Computed values

trigonal As2 S1 Sc3 (#164) (+3.6% (0001) biaxial strain) was studied in PBEsol, where its lowest optical phonon at the zone centre (negative if imaginary) equals 115.0 cm⁻¹.
Within LDA, monoclinic Cd1 Co4 Ge4 In1 (#12) is found to have a volume of 14.5 Å³ per atom.
Within PET-MAD-S 1.6 (machine-learned potential), rhombohedral ordered Hg0.8Mg0.2S (#160) is found to have a shear modulus (Hill average) of 13.47 GPa, a Young's modulus (Hill average) of 37.34 GPa, an elastic constant C11 of 77.60 GPa, an elastic constant C12 of 45.62 GPa, an elastic constant C13 of 40.62 GPa and an elastic constant C33 of 83.98 GPa.
Within LDA, Ga5SbAs4 (I-4) is found to have a formation energy of -0.28 eV per atom.
Within HSE06, monoclinic ordered Ca0.5Sr0.5F (#12) is found to have a volume of 22.8 Å³ per atom.
Within r²SCAN, Cd4MgSe2Te3 (R3m) (remark: without LO-TO splitting) is found to have a highest zone-center phonon frequency of 301 cm⁻¹.
Within TPSS, hexagonal As1 N1 V2 (#194) is found to have a volume of 11.7 Å³ per atom.
Within PBEsol, ZrTiZnGa (I-4m2) is found to have an elastic constant C13 of 102.6 GPa, an elastic constant C33 of 163.9 GPa, an elastic constant C44 of 96.70 GPa, a Drude plasma energy (mean over directions) of 3.610 eV, a Drude plasma energy (in the basal plane) of 4.035 eV and a Drude plasma energy (along c) of 2.557 eV.
Within r²SCAN, tetragonal Ag1 Pd1 Y2 (#123) is found to have a lowest optical phonon at the zone centre (negative if imaginary) of 81.54 cm⁻¹.
hexagonal Al1 Cu3 (#194) was studied in rSCAN, where its density of states within about 0.2 eV of the Fermi level equals 0.303 states/eV per atom.
Within HSE06, monoclinic As3 Cu1 O8 (#12) (remark: doubtful: it relaxed to a cell whose proportions differ from the given one's by over 8%) is found to have a formation energy of -1.04 eV per atom.
Within r²SCAN, YHfAu2Ge2 (P-3m1) (remark: doubtful: it relaxed to a cell whose proportions differ from the given one's by over 8%) is found to have a calculated band gap of 0.00 eV.
Within PBEsol, rhombohedral Al1 Bi1 Li1 O6 Sc1 (#146) (+1.5% strain applied along the [1-100] axis) is found to have a volume of 11.0 Å³ per atom.
Within PBEsol, hexagonal As1 Au1 Sr1 (#194) is found to have a lowest optical phonon at the zone centre (negative if imaginary) of 53.20 cm⁻¹.
Within PBEsol, AlBAs2 (P-4m2) (remark: without LO-TO splitting) is found to have a highest zone-center phonon frequency of 621 cm⁻¹.
Within r²SCAN, orthorhombic Pd1 Pt3 Si4 Ti2 Zr2 (#42) is found to have a formation energy of -1.01 eV per atom.
Within HSE06, chalcopyrite zinc tin phosphide (#122) (3 GPa) is found to have a calculated smallest direct gap of 1.923 eV. Measurements on ZnSnP2 (chalcopyrite, I-42d) at ambient pressure find a band gap of 1.45 eV.
Within r²SCAN, tetragonal Ba1 Bi1 Ca1 F1 (#129) (remark: without LO-TO splitting) is found to have a highest zone-center phonon frequency of 221 cm⁻¹.
YNi4In (F-43m) was studied in LDA, where its density of states within about 0.2 eV of the Fermi level equals 0.651 states/eV per atom.
monoclinic Al1 Ga2 N2 Sb1 (#8) was studied in PBEsol, where its bulk modulus equals 95 GPa.
tetragonal In1 Pd6 Ti1 (#123) was studied in PET-OMat-S (machine-learned potential), where its volume equals 15.8 Å³ per atom.
Within r2SCAN+SOC, rhombohedral C3 Mo2 Nb3 Ti1 (#146) is found to have a calculated band gap of 0.00 eV.
rhombohedral S1 Se3 Sn5 Te1 (#160) (+1.5% strain applied along the [0001] axis) was studied in PBEsol, where its energy relative to the unstrained cell equals 0.858 meV/atom and its uniaxial stress, positive in tension equals 0.720 GPa.
Zr2PdNiCu2In2 (P-4m2) was studied in PBEsol, where its bulk modulus equals 146 GPa.
orthorhombic Mo3 Ru1 (#71) was studied in LDA (remark: doubtful: it includes the strain energy of another functional's geometry), where its formation energy equals 0.15 eV per atom.
Within r²SCAN, trigonal C3 N3 Ta2 Ti4 (#156) is found to have a formation energy of -1.22 eV per atom.
monoclinic Ge2 P2 Sr1 (#12) was studied in LDA (VWN), where its density of states within about 0.4 eV of the Fermi level equals 0.098 states/eV per atom.
rhombohedral Ga2 Se6 Zn3 (#146) was studied in HSE06, where its calculated band gap equals 2.26 eV.
Within PET-OMat-S (machine-learned potential), orthorhombic Ag1 In1 S1 Se1 (#24) is found to have a volume of 27.0 Å³ per atom.
Within LDA, rhombohedral Co1 H6 La1 (#166) (-0.5% (0001) biaxial strain) is found to have a volume of 7.8 Å³ per atom.
Within HSE06, beta-iron monoboride (#62) (remark: doubtful; without LO-TO splitting) is found to have a highest zone-center phonon frequency of 937 cm⁻¹.
monoclinic Al1 Cu2 Ga1 Se2 Te2 (#5) was studied in PBEsol, where its lowest optical phonon at the zone centre (negative if imaginary) equals 56.93 cm⁻¹.